Simulation summary

r2SCAN gives monoclinic KPuP2O8 (C2/m, #12) an electron DOS mass mde of 20 m_e, a conduction band effective density of states Nc at 300 K of 2.2e+21 cm^-3, an energy of the next same-spin conduction band above the lowest conduction band of 0.18 eV, an absolute energy difference between the majority- and minority-spin conduction band edges of 0.58 eV, a valence-band hole effective mass of 3.5 m_e and a mh* (DOS) of 3.7 m_e.
r²SCAN+rVV10 predicts that C16H28CoN2O8 (P-1) has an electron DOS mass mde of 18 m_e, a conduction band effective density of states Nc at 300 K of 1.8e+21 cm^-3, an energy of the next same-spin conduction band above the lowest conduction band of 0.88 eV, an absolute energy difference between the majority- and minority-spin conduction band edges of 2.49 eV, a valence-band hole effective mass of 19 m_e and a mh* (DOS) of 7.0 m_e.
r²SCAN+rVV10 gives C3H7N9O (P21/c) an electron DOS mass mde of 8.9 m_e, a conduction band effective density of states Nc at 300 K of 6.6e+20 cm^-3, a ΔE to next CB of 0.00 eV, a valence-band hole effective mass of 8.6 m_e, a mh* (DOS) of 12 m_e and an effective valence band density of states (300 K) of 1.1e+21 cm^-3.
r2SCAN predicts that triclinic PdLaF6 (P-1, #2) has an electron DOS mass mde of 10 m_e, a conduction band effective density of states Nc at 300 K of 8.3e+20 cm^-3, an energy of the next same-spin conduction band above the lowest conduction band of 0.00 eV, a valence-band hole effective mass of 23 m_e, a mh* (DOS) of 15 m_e and an effective valence band density of states (300 K) of 1.5e+21 cm^-3.
r2SCAN gives orthorhombic IrBaH5 (Pna2_1, #33) an electron DOS mass mde of 2.4 m_e, a conduction band effective density of states Nc at 300 K of 9.1e+19 cm^-3, a ΔE to next CB of 0.01 eV, a valence-band hole effective mass of 5.3 m_e, a mh* (DOS) of 6.6 m_e and an effective valence band density of states (300 K) of 4.2e+20 cm^-3.
r2SCAN predicts that rhombohedral Zn4RbSb3O12 (R3, #146) has an electron DOS mass mde of 0.28 m_e, a conduction band effective density of states Nc at 300 K of 3.8e+18 cm^-3, a ΔE to next CB of 2.89 eV, a valence-band hole effective mass of 8.1 m_e, a mh* (DOS) of 18 m_e and an effective valence band density of states (300 K) of 2e+21 cm^-3.
r2SCAN predicts that orthorhombic Ca2Rb3H4F3 (Immm, #71) has an electron DOS mass mde of 1.8 m_e, a conduction band effective density of states Nc at 300 K of 6e+19 cm^-3, a ΔE to next CB of 0.10 eV, a valence-band hole effective mass of 4.3 m_e, a mh* (DOS) of 8.0 m_e and an effective valence band density of states (300 K) of 5.7e+20 cm^-3.
r²SCAN+rVV10 predicts that β-cesium monoantimonide (P2_1/c, #14) has an electron DOS mass mde of 1.2 m_e, a conduction band effective density of states Nc at 300 K of 3.3e+19 cm^-3, a ΔE to next CB of 0.05 eV, a valence-band hole effective mass of 0.74 m_e, a mh* (DOS) of 1.0 m_e and an effective valence band density of states (300 K) of 2.5e+19 cm^-3.
r2SCAN predicts that Na3Cr2TiS6 (C2/m) has an electron DOS mass mde of 6.9 m_e, a conduction band effective density of states Nc at 300 K of 4.6e+20 cm^-3, an energy of the next same-spin conduction band above the lowest conduction band of 0.00 eV, a valence-band hole effective mass of 7.7 m_e, a mh* (DOS) of 14 m_e and an effective valence band density of states (300 K) of 1.3e+21 cm^-3.
r2SCAN gives chalcopyrite AlGaN2 an electron DOS mass mde of 0.26 m_e, a conduction band effective density of states Nc at 300 K of 3.3e+18 cm^-3, a ΔE to next CB of 0.40 eV, a valence-band hole effective mass of 1.2 m_e, a mh* (DOS) of 2.7 m_e and an effective valence band density of states (300 K) of 1.1e+20 cm^-3.
r²SCAN+rVV10 predicts that rock-salt RbBr (Fm-3m) has an electron DOS mass mde of 0.38 m_e, a conduction band effective density of states Nc at 300 K of 5.8e+18 cm^-3, a ΔE to next CB of 2.76 eV, a valence-band hole effective mass of 3.0 m_e, a mh* (DOS) of 6.8 m_e and an effective valence band density of states (300 K) of 4.4e+20 cm^-3.
r²SCAN+rVV10 gives Zr6CI12 (R-3) an electron DOS mass mde of 3.6 m_e, a conduction band effective density of states Nc at 300 K of 1.7e+20 cm^-3, a ΔE to next CB of 0.05 eV, a valence-band hole effective mass of 1.7 m_e, a mh* (DOS) of 5.0 m_e and an effective valence band density of states (300 K) of 2.8e+20 cm^-3.
r2SCAN gives tetragonal MoPaTbO6 (P4_2nm, #102) an electron DOS mass mde of 5.9 m_e, a conduction band effective density of states Nc at 300 K of 3.6e+20 cm^-3, an energy of the next same-spin conduction band above the lowest conduction band of 0.00 eV, an absolute energy difference between the majority- and minority-spin conduction band edges of 0.74 eV, a valence-band hole effective mass of 12 m_e and a mh* (DOS) of 5.6 m_e.
r²SCAN+U gives orthorhombic NiLi2Cl4 (Cmmm, #65) an electron DOS mass mde of 8.1 m_e, a conduction band effective density of states Nc at 300 K of 5.7e+20 cm^-3, an energy of the next same-spin conduction band above the lowest conduction band of 0.05 eV, a valence-band hole effective mass of 1.9 m_e, a mh* (DOS) of 6.8 m_e and an effective valence band density of states (300 K) of 4.4e+20 cm^-3.
r2SCAN gives monoclinic Bi2LaLi3S6 (C2/m, #12) an electron DOS mass mde of 1.5 m_e, a conduction band effective density of states Nc at 300 K of 4.4e+19 cm^-3, a ΔE to next CB of 0.40 eV, a valence-band hole effective mass of 0.60 m_e, a mh* (DOS) of 0.77 m_e and an effective valence band density of states (300 K) of 1.7e+19 cm^-3.
r2SCAN gives tetragonal AmCs4O5 (I4, #79) an electron DOS mass mde of 22 m_e, a conduction band effective density of states Nc at 300 K of 2.6e+21 cm^-3, an energy of the next same-spin conduction band above the lowest conduction band of 0.01 eV, a valence-band hole effective mass of 13 m_e, a mh* (DOS) of 15 m_e and an effective valence band density of states (300 K) of 1.4e+21 cm^-3.
r²SCAN+rVV10 gives monoclinic C12H12Br2CuN2 (C2/c, #15) an electron DOS mass mde of 10 m_e, a conduction band effective density of states Nc at 300 K of 7.9e+20 cm^-3, an energy of the next same-spin conduction band above the lowest conduction band of 0.00 eV, an absolute energy difference between the majority- and minority-spin conduction band edges of 0.70 eV, a valence-band hole effective mass of 8.5 m_e and a mh* (DOS) of 8.8 m_e.
r²SCAN+rVV10 gives orthorhombic RbCs2Br3 (Immm, #71) an electron DOS mass mde of 0.38 m_e, a conduction band effective density of states Nc at 300 K of 5.9e+18 cm^-3, a ΔE to next CB of 1.25 eV, a valence-band hole effective mass of 3.7 m_e, a mh* (DOS) of 12 m_e and an effective valence band density of states (300 K) of 1.1e+21 cm^-3.
r2SCAN predicts that Rb3GdF6 (C2/m) has an electron DOS mass mde of 0.37 m_e, a conduction band effective density of states Nc at 300 K of 5.6e+18 cm^-3, an energy of the next same-spin conduction band above the lowest conduction band of 0.19 eV, an absolute energy difference between the majority- and minority-spin conduction band edges of 0.06 eV, a valence-band hole effective mass of 26 m_e and a mh* (DOS) of 21 m_e.
r²SCAN+rVV10 predicts that tetragonal VTlRb2Se4 (I-42m, #121) has an electron DOS mass mde of 1.4 m_e, a conduction band effective density of states Nc at 300 K of 4.3e+19 cm^-3, a ΔE to next CB of 0.56 eV, a valence-band hole effective mass of 1.3 m_e, a mh* (DOS) of 5.2 m_e and an effective valence band density of states (300 K) of 2.9e+20 cm^-3.
r2SCAN predicts that rhombohedral HoLiS2 (R-3m, #166) has an electron DOS mass mde of 1.2 m_e, a conduction band effective density of states Nc at 300 K of 3.2e+19 cm^-3, a ΔE to next CB of 2.92 eV, a valence-band hole effective mass of 0.96 m_e, a mh* (DOS) of 2.8 m_e and an effective valence band density of states (300 K) of 1.2e+20 cm^-3.
r²SCAN+rVV10 predicts that triclinic C14H24LiP (P-1, #2) has an electron DOS mass mde of 1.3 m_e, a conduction band effective density of states Nc at 300 K of 3.7e+19 cm^-3, a ΔE to next CB of 0.23 eV, a valence-band hole effective mass of 17 m_e, a mh* (DOS) of 9.2 m_e and an effective valence band density of states (300 K) of 7e+20 cm^-3.
r2SCAN gives tetragonal PaLaN2Se (I4mm, #107) an electron DOS mass mde of 2.1 m_e, a conduction band effective density of states Nc at 300 K of 7.5e+19 cm^-3, a ΔE to next CB of 0.14 eV, a valence-band hole effective mass of 0.91 m_e, a mh* (DOS) of 2.6 m_e and an effective valence band density of states (300 K) of 1e+20 cm^-3.
r²SCAN+rVV10 predicts that orthorhombic CuLa2CsSe4 (Cmcm, #63) has an electron DOS mass mde of 0.87 m_e, a conduction band effective density of states Nc at 300 K of 2e+19 cm^-3, a ΔE to next CB of 0.00 eV, a valence-band hole effective mass of 2.6 m_e, a mh* (DOS) of 4.7 m_e and an effective valence band density of states (300 K) of 2.5e+20 cm^-3.
r2SCAN gives In2SnMoO8 (Cmmm) an electron DOS mass mde of 0.85 m_e, a conduction band effective density of states Nc at 300 K of 2e+19 cm^-3, a ΔE to next CB of 1.35 eV, a valence-band hole effective mass of 2.0 m_e, a mh* (DOS) of 1.9 m_e and an effective valence band density of states (300 K) of 6.7e+19 cm^-3.
r²SCAN+rVV10 gives AgGaCl5 (C2/c) an electron DOS mass mde of 7.9 m_e, a conduction band effective density of states Nc at 300 K of 5.6e+20 cm^-3, an energy of the next same-spin conduction band above the lowest conduction band of 0.00 eV, a valence-band hole effective mass of 9.2 m_e, a mh* (DOS) of 13 m_e and an effective valence band density of states (300 K) of 1.1e+21 cm^-3.
r²SCAN+U gives tetragonal MoUK2O6 (I4/mmm, #139) an electron DOS mass mde of 5.1 m_e, a conduction band effective density of states Nc at 300 K of 2.9e+20 cm^-3, an energy of the next same-spin conduction band above the lowest conduction band of 0.11 eV, a valence-band hole effective mass of 4.2 m_e, a mh* (DOS) of 5.2 m_e and an effective valence band density of states (300 K) of 2.9e+20 cm^-3.
r²SCAN+rVV10 predicts that monoclinic C13H9N3O2 (P2_1, #4) has an electron DOS mass mde of 11 m_e, a conduction band effective density of states Nc at 300 K of 9.3e+20 cm^-3, a ΔE to next CB of 0.00 eV, a valence-band hole effective mass of 2.1 m_e, a mh* (DOS) of 2.0 m_e and an effective valence band density of states (300 K) of 7.3e+19 cm^-3.
r²SCAN+rVV10 predicts that triclinic C12H22N2O2S2 (P-1, #2) has an electron DOS mass mde of 11 m_e, a conduction band effective density of states Nc at 300 K of 8.8e+20 cm^-3, a ΔE to next CB of 0.00 eV, a valence-band hole effective mass of 8.0 m_e, a mh* (DOS) of 10 m_e and an effective valence band density of states (300 K) of 8.1e+20 cm^-3.
r2SCAN gives monoclinic barium selenate (BaSeO4) (P2_1/c, #14) an electron DOS mass mde of 0.56 m_e, a conduction band effective density of states Nc at 300 K of 1.1e+19 cm^-3, a ΔE to next CB of 0.87 eV, a valence-band hole effective mass of 8.6 m_e, a mh* (DOS) of 7.9 m_e and an effective valence band density of states (300 K) of 5.6e+20 cm^-3.
r²SCAN+U+rVV10 predicts that triclinic FePbTl2Br6 (P-1, #2) has an electron DOS mass mde of 2.1 m_e, a conduction band effective density of states Nc at 300 K of 7.8e+19 cm^-3, an energy of the next same-spin conduction band above the lowest conduction band of 0.20 eV, a valence-band hole effective mass of 2.9 m_e, a mh* (DOS) of 3.4 m_e and an effective valence band density of states (300 K) of 1.6e+20 cm^-3.
r²SCAN+rVV10 predicts that triclinic Cu2BaSiSe3S (P1, #1) has an electron DOS mass mde of 0.44 m_e, a conduction band effective density of states Nc at 300 K of 7.4e+18 cm^-3, a ΔE to next CB of 1.12 eV, a valence-band hole effective mass of 0.95 m_e, a mh* (DOS) of 1.1 m_e and an effective valence band density of states (300 K) of 2.8e+19 cm^-3.